amorphous oxide with a metal composition of In:Ga:Zn = 2:3:1, Zn atom (neighbours O at 1.94, 1.94 and 1.96 Å; nearest metal Zn at 2.57 Å; 1.88 Å from the defect) at an O vacancy (charge +1; the missing O was bonded to 1 In, 1 Ga and 2 Zn; nearest metals Zn at 1.9 Å, Zn at 1.9 Å, Ga at 2.0 Å, In at 2.4 Å and In at 3.3 Å) by LAK on r²SCAN geometries (remark: a learned potential made the glass; the structure isn't a minimum in HSE06; this form is never the stable one in HSE06) => s-projected atomic spin population (PAW sphere) 0.053 electrons, l = 1 projected spin population in the atom's PAW augmentation sphere 0.061 electrons, d contribution to the atomic spin moment inside the PAW sphere 0.008 electrons
gaseous tris(diethylamido)gallium (Ga(NEt2)3), Ga atom (bonded to 3 N), isolated molecule by HSE06 ΔSCF on r²SCAN+rVV10 geometries (remark: its lab check passed, but lacked some of these elements; its calibration, in a metal, may not carry over) => binding energy E<sub>b</sub> of the gallium 2p3/2 level with respect to the vacuum level on a scale anchored to one measured peak 1122.51 eV
near-interface N dangling bond back-bonded to three Ga atoms in Al<sub>2</sub>O<sub>3</sub>/GaN(0001), 1.2 Å into the GaN from interface 2, the N face, (000-1), of GaN against Al2O3 by HSE06 (remark: one site in one model; this method missed its lab check) => isotropic N-14 hyperfine coupling constant of the atom with the largest spin density, charge state 0 32.9 MHz
reaction SiCl* → Cl* + Si* on Si-terminated MnP-type RhSi(011) (axes b < a < c) by r²SCAN+rVV10//rev-vdW-DF2 (remark: the same calculation in rev-vdW-DF2 missed its lab check) => forward activation barrier from the adsorbed reactant 0.46 eV